Calculated properties

HSE run on hexagonal La2O3 (P-3m1), Si on La's site next to Zr on La's site (remark: the host may rearrange around Si_La–Zr_La(+3); shallow levels aren't counted) finished: maximum stable charge = 3 e
HSE run on monoclinic hafnium(IV) oxide, defect pair of hafnium-site calcium and hafnium-site scandium (remark: the host may rearrange around Ca_Hf–Sc_Hf(0); shallow levels aren't counted) finished: maximum stable charge = 0 e
HSE run on cubic scandium sesquioxide, defect pair of oxygen-site nitrogen and an oxygen-site vacancy (remark: N_O–v_O(+6) may not be converged; shallow levels aren't counted) finished: maximum stable charge = 6 e
HSE run on CuAu-I ordered In0.5Ga0.5As, defect pair of indium-site tin and an interstitial hydrogen atom, ordered alloy (remark: shallow levels aren't counted) finished: maximum stable charge = 2 e, most negative stable charge state = 0 e
HSE run on 4H-carborundum, defect pair of carbon-site phosphorus and silicon-site titanium (remark: shallow levels aren't counted) finished: maximum stable charge = 1 e, most negative stable charge state = 0 e
HSE run on wurtzite beryllium monoxide (No. 186), defect pair of oxygen-site fluorine and oxygen-site fluorine (remark: shallow levels aren't counted) finished: maximum stable charge = 2 e
HSE run on monoclinic ordered Hf0.5Zr0.5O2 (No. 7), defect pair of hafnium-site tungsten and a zirconium-site vacancy, ordered alloy (remark: the host may rearrange around W_Hf–v_Zr(+1); a level of W_Hf–v_Zr may be missing; shallow levels aren't counted) finished: maximum stable charge = 1 e
HSE run on hafnon (hafnium(IV) silicate), defect pair of hafnium-site lanthanum and hafnium-site yttrium (remark: a lower state of La_Hf–Y_Hf(+1) may be missing; shallow levels aren't counted) finished: maximum stable charge = 1 e
HSE run on beta-Si3N4 (P63/m), Ti on Si's site next to a vacancy of N (remark: shallow levels aren't counted) finished: maximum stable charge = 3 e, most negative stable charge state = -3 e
HSE run on elemental silicon, defect pair of aluminum on a lattice site and sulfur on a lattice site (remark: shallow levels aren't counted) finished: maximum stable charge = 1 e, most negative stable charge state = 0 e
HSE run on monoclinic zirconium(IV) oxide (No. 14), defect pair of zirconium-site strontium and zirconium-site titanium (remark: the host may rearrange around Sr_Zr–Ti_Zr(0); shallow levels aren't counted) finished: maximum stable charge = 0 e
HSE run on aluminium nitride, defect pair of aluminum-site beryllium and aluminum-site beryllium (remark: the host may rearrange around Be_Al–Be_Al(+1); shallow levels aren't counted) finished: maximum stable charge = 1 e